First-principles data

Crystal	Symmetry	Theory	Remark	top zone-centre optical mode [cm-1]
Ca2RuSnO6	#87	SevenNet-0 (machine-learned potential)	without LO-TO splitting	733